DFT results

## Cd2SSe (P3m1), (11-20) surface, 6.4 Å film
HSE06@PBE results
VBM depth below vacuum: 6.56 eV

## MgZn3O4 (P3m1), (11-20) surface, 4.9 Å film
GGA-PBEsol results
VBM depth below vacuum: 5.84 eV

## alpha-plumbous fluoride(010) slab, film thickness 7.7 Å
GGA-PBEsol results
electron affinity χ: 2.29 eV

## PtPdSi2 (P21/m), (010) surface, 3.6 Å film
GGA-PBEsol results
mean nearest-neighbor separation: 2.402 angstrom
slab thickness d between the centres of the outermost atoms: 2.570 angstrom
shortest interatomic distance: 2.393 angstrom

## CaAg (Cmcm)
GGA-PBEsol results
theoretical band gap: 0.00 eV

## α-quartz GeO2 (P3121), (0001) surface, 9.5 Å film
GGA-PBEsol results
electron affinity χ: 4.75 eV

## In2GaNAs2(100) slab (Imm2), film thickness 5.9 Å
GGA-PBE results
electron affinity χ: 4.20 eV

## SnPtS4 (C2/m), ultrathin sheet, number of layers: 2
r2SCAN+rVV10 results
theoretical smallest direct gap: 1.405 eV